First-principles data

compound  symmetry  theory  formation energy from the elements [eV atom⁻¹]
rhombohedral VTa3C3Si  R3m, rhombohedral  r²SCAN  -0.53
rhombohedral Ti2InN  R3m, rhombohedral  MACE-MPA-0 (machine-learned potential)  -1.10